According to harmonic transition-state theory on rev-vdW-DF2, cleavage of the AlH$_{2}$–acac bond of adsorbed AlH$_{2}$(acac) on the Al-terminated (100) surface of NiAl (acac: acetylacetonate) (remark: this method missed its lab check on barriers) has a log10 of the backward rate constant in s⁻¹ (300 °C, per site at unit coverages) of 6.7 and a log10 of the reaction probability per collision from the gas (300 °C) of 0.0.